DFT results

PBE0-D3(BJ)//ωB97X-D3(BJ) gives gaseous ZrCl3(StBu) (name: (tert-butanethiolato)trichlorozirconium) (remark: not checked against measurements) a vertical IP of 9.20 eV, an adiabatic ionisation potential (AIP) of 8.78 eV, an electron affinity (vertical) of 1.21 eV, an adiabatic electron affinity (AEA) of 1.56 eV and a vertical detachment energy (VDE) of the anion of 1.86 eV. HSE06 hybrid DFT predicts that a lead dopant on a carbon site in 4H-SiC (on the 2b site with 4 Si neighbours at a mean 1.88 Å) has a q_min (lowest stable charge state) of 0.00 e. r2SCAN meta-GGA predicts that a freestanding (100) thin film (t = 1.9 nm) of RuSi (Pm-3m, No. 221) (13 atomic layers, both faces Si-terminated, 300 K, current along [010]) (remark: not checked against measurements) has a ballistic conductance per width G/W at -0.2 eV relative to the Fermi level of 14.1 G₀/nm, a ballistic conductance per width G/W at -0.1 eV relative to the Fermi level of 15.4 G₀/nm, a ballistic conductance per width G/W at +0.1 eV relative to the Fermi level of 14.7 G₀/nm and a ballistic conductance per width G/W at +0.2 eV relative to the Fermi level of 12.5 G₀/nm. HSE06 hybrid DFT gives the complex formed by a fluorine dopant on an oxygen site and a lithium dopant on a zinc site in InGaZnO4 (P2/m, No. 10) (Ga and Zn ordered in rows, charge +2, spin 1, on the O site with 3 In and 1 Zn at a mean 2.12 Å, about C1 symmetry, nucleus: Li with 4 O at 1.87 to 2.11 Å and 1 F at 2.04 Å, part of the defect, 1.96 Å from the atom with the most spin) a contact hyperfine coupling to the lithium-7 nucleus of -2.77 MHz, an anisotropic ⁷Li hyperfine constant b (A∥ = a + 2b) of 1.53 MHz, a ⁷Li quadrupole coupling constant (QCC) of 0.13 MHz, a N↑ − N↓ in the atom's Voronoi cell of -0.008 electrons, a N_s↑ − N_s↓ in the atom's PAW sphere of -0.001 electrons and an atomic p spin population ρ_p (PAW sphere) of -0.001 electrons. r2SCAN+rVV10//rev-vdW-DF2 gives the NH3* adlayer on Mo–Si-terminated tetragonal MoSi2(110) (1.25 nm² cell) (remark: not checked against measurements; the program warned about an electronic state) a mean energy of adsorption per adsorbed species at 5.6 nm⁻² (more negative = stronger binding, zero = unbound) of -0.90 eV. CCSD(T)//PBE0-D3(BJ) gives the gas-phase reaction SnCl3(OiPr) → SnCl2(OiPr) + Cl a BDE_298 of 351.0 kJ/mol. transition-state theory on optB88-vdW//r2SCAN+rVV10 (no better than guessing on published processes) gives the initial uptake of Mo(CO)6 after the inhibitor butanal (100 Pa; a layer with a one-molecule gap in each cell wherever it stays) on adsorbate-free Mo(110) against non-crystalline Si3N4 with 4.3 NH2 and 4.3 NH per square nanometre (precursor at 10 Pa) (remark: r2SCAN+rVV10 missed its lab check on sticking probabilities; first steps on ideal surfaces, not a film's selectivity; one patch of a glass that a learned potential made; the slab has a lower form; this approach missed its lab check on selectivity) a log10(R_Mo(110)/R_Si3N4) for uptake at 150 °C of -12.4, a log10(R_Mo(110)/R_Si3N4) for uptake at 250 °C of -10.6 and a log10(R_Mo(110)/R_Si3N4) for uptake at 350 °C of -9.4. B2GP-PLYP-D3(BJ)//ωB97X-D3(BJ) predicts that the gas-phase ion-pair formation e⁻ + GaMe(OSiMe3) → Ga(OSiMe3)⁺ + CH3⁻ + e⁻ (remark: not checked against measurements) has a thermodynamic threshold (T = 0 K) of 9.61 eV.